Relaxed structures from a DFT study of a free-standing (101) film of 8 cation layers cut from polar orthorhombic (Pca21) HfO2; polar axis c, with 3 × (O replaced by 2 F) on each face per 36 Å² cell

They can include metastable forms, forms that only their symmetry keeps from distorting, and reference structures, such as a clean host or a free molecule. Many lattices were held, and may come from another functional. Learned potentials proposed many of the starting structures, and made any amorphous part.

A film (12 F, 16 Hf and 26 O atoms), relaxed in r2SCAN+rVV10:
54
Lattice="5.0147 0 0 0 7.2581 0 0 0 30.6" pbc="T T F"
F 1.256 4.202 6.976
F 1.467 0.066 7.103
F 4.349 0.988 8.778
Hf 1.047 4.155 8.848
F 2.598 5.732 8.843
F 1.959 2.181 8.859
Hf 1.227 0.215 8.959
O 4.264 3.541 9.14
O 0.235 5.899 9.619
Hf 3.547 2.26 10.53
O 2.563 0.21 10.624
O 2.135 3.885 10.649
F 0.418 1.386 10.834
Hf 3.628 5.481 10.849
O 4.563 3.844 11.647
O 4.688 6.495 12.317
O 2.711 2.037 12.397
Hf 1.402 0.305 12.554
O 2.341 5.567 12.565
Hf 1.334 3.66 12.726
O 0.388 1.938 13.352
Hf 3.736 5.673 14.241
O 2.441 0.208 14.266
O 0.39 4.552 14.31
O 2.741 3.651 14.418
Hf 3.78 1.818 14.618
O 4.86 7.251 14.972
Hf 1.421 3.792 16.145
O 2.793 5.661 16.053
O 4.845 2.542 16.16
O 2.449 1.726 16.311
Hf 1.404 7.186 16.307
O 0.416 5.403 16.922
O 2.661 3.747 17.713
O 0.22 0.535 17.873
Hf 3.729 1.981 18.159
Hf 3.77 5.355 18.186
O 2.695 7.196 18.184
O 4.938 3.578 18.66
Hf 1.2 0.082 19.621
O 2.336 2.056 19.731
O 2.335 5.226 19.828
O 4.809 5.882 19.966
O 4.849 1.509 20.183
Hf 1.011 3.642 20.331
O 4.218 3.68 21.392
F 2.258 0.078 21.48
Hf 3.481 5.513 21.729
Hf 3.575 1.8 21.8
F 1.494 4.921 22.033
F 1.65 2.495 22.055
F 4.556 7.225 22.205
F 3.932 2.052 23.624
F 3.575 5.241 23.589

A film (12 F, 16 Hf and 26 O atoms), relaxed in r2SCAN+rVV10:
54
Lattice="5.0147 0 0 0 7.2581 0 0 0 30.9" pbc="T T F"
F 0.931 4.191 6.989
F 1.355 7.189 7.025
F 4.263 0.98 8.707
F 2.562 5.638 8.795
Hf 1.154 0.235 8.865
Hf 1.061 4.064 8.867
O 1.847 2.145 8.963
O 4.267 3.627 9.457
O 0.226 5.901 9.665
Hf 3.335 2.124 10.391
O 2.494 0.074 10.613
O 2.114 3.919 10.763
Hf 3.595 5.504 10.789
F 0.234 1.311 10.895
F 4.54 3.915 11.903
O 2.722 1.969 12.336
O 4.696 6.44 12.345
Hf 1.392 0.26 12.56
O 2.375 5.555 12.624
Hf 1.462 3.63 12.8
O 0.428 1.94 13.386
Hf 3.791 5.66 14.244
O 2.475 0.202 14.285
O 2.812 3.592 14.396
O 0.452 4.525 14.359
Hf 3.846 1.765 14.65
O 4.902 7.226 15.01
O 2.824 5.577 16.043
O 4.833 2.572 16.223
Hf 1.492 3.75 16.157
O 2.457 1.726 16.331
Hf 1.442 7.136 16.372
O 0.46 5.322 16.964
O 0.267 0.519 17.875
O 2.596 3.763 17.851
Hf 3.727 1.911 18.126
Hf 3.87 5.32 18.206
O 2.736 7.108 18.157
O 4.849 3.462 18.899
O 2.156 1.934 19.557
Hf 1.393 7.255 19.752
O 2.39 5.354 19.943
O 4.878 5.885 19.874
F 4.562 1.197 20.062
Hf 1.338 3.655 20.274
O 2.541 0.106 21.461
O 3.135 3.514 21.491
Hf 3.663 5.559 21.709
F 0.667 2.335 21.832
F 0.563 4.713 21.94
Hf 3.699 1.662 22.068
F 4.912 7.191 22.262
F 3.142 5.466 23.521
F 3.415 1.775 23.911

A film (12 F, 16 Hf and 26 O atoms), relaxed in r2SCAN+rVV10:
54
Lattice="5.0147 0 0 0 7.2581 0 0 0 30.5" pbc="T T F"
F 0.948 4.206 6.976
F 1.376 7.203 7.011
F 4.279 0.991 8.69
F 2.58 5.651 8.783
Hf 1.171 0.248 8.85
O 1.866 2.157 8.949
Hf 1.078 4.076 8.854
O 4.284 3.638 9.44
O 0.244 5.912 9.652
Hf 3.353 2.137 10.378
O 2.512 0.089 10.602
O 2.133 3.93 10.751
Hf 3.612 5.516 10.775
F 0.252 1.318 10.871
F 4.563 3.93 11.885
O 2.751 1.986 12.331
O 4.712 6.452 12.33
Hf 1.405 0.273 12.541
O 2.394 5.566 12.611
Hf 1.483 3.643 12.79
O 0.445 1.953 13.35
Hf 3.81 5.678 14.231
O 2.491 0.216 14.264
O 0.463 4.539 14.339
O 2.821 3.612 14.408
Hf 3.861 1.778 14.619
O 4.934 7.241 14.974
O 2.855 5.64 16.048
O 4.918 2.527 16.159
Hf 1.488 3.779 16.155
O 2.543 1.701 16.336
Hf 1.469 7.18 16.339
O 0.476 5.384 16.923
O 2.712 3.736 17.735
O 0.323 0.565 17.89
Hf 3.813 1.939 18.137
Hf 3.856 5.33 18.162
O 2.765 7.129 18.213
O 5.011 3.529 18.666
Hf 1.354 0.067 19.732
O 2.439 2.037 19.72
O 4.915 5.897 19.847
O 2.473 5.102 19.979
O 4.978 1.492 20.282
Hf 1.124 3.595 20.306
F 4.075 3.57 21.18
O 2.477 7.23 21.444
Hf 3.746 5.612 21.674
Hf 3.587 1.615 21.794
F 0.753 4.908 21.957
F 1.766 2.617 22.053
F 4.767 7.227 22.394
F 3.145 4.947 23.326
F 4.071 2.185 23.524

A film (12 F, 16 Hf and 26 O atoms), relaxed in r2SCAN+rVV10:
54
Lattice="5.0147 0 0 0 7.2581 0 0 0 30.9" pbc="T T F"
F 0.929 4.228 6.991
F 1.348 7.226 7.023
F 4.261 1.019 8.698
F 2.561 5.676 8.795
Hf 1.152 0.273 8.863
Hf 1.063 4.104 8.869
O 1.848 2.183 8.963
O 4.269 3.668 9.462
O 0.225 5.941 9.668
Hf 3.336 2.163 10.388
O 2.499 0.107 10.615
O 2.114 3.96 10.767
Hf 3.599 5.537 10.796
F 0.233 1.336 10.881
F 4.546 3.949 11.909
O 2.72 2.015 12.328
O 4.697 6.472 12.357
Hf 1.401 0.292 12.547
O 2.371 5.58 12.637
Hf 1.46 3.658 12.813
O 0.422 1.956 13.367
O 2.487 0.259 14.265
Hf 3.783 5.695 14.256
O 2.804 3.609 14.427
O 0.432 4.532 14.38
Hf 3.862 1.791 14.648
O 4.913 7.239 15.04
O 2.774 5.662 16.013
O 4.933 2.498 16.209
Hf 1.493 3.804 16.18
O 2.524 1.708 16.365
Hf 1.433 7.192 16.399
O 0.476 5.375 17.012
O 2.796 3.766 17.697
O 0.357 0.552 18.043
Hf 3.768 1.941 18.114
O 2.849 7.129 18.218
Hf 3.927 5.298 18.329
O 5.013 3.455 18.804
O 2.421 2.041 19.718
Hf 1.505 7.202 19.78
O 2.461 5.176 19.884
O 4.988 5.802 20.096
F 5.002 1.367 20.406
Hf 1.143 3.641 20.449
O 2.569 0.036 21.469
O 4.315 3.581 21.494
Hf 3.651 5.547 21.873
Hf 3.637 1.704 22.059
F 1.706 2.429 22.116
F 1.676 4.855 22.144
F 4.82 7.235 22.413
F 3.784 5.219 23.72
F 3.74 1.921 23.909
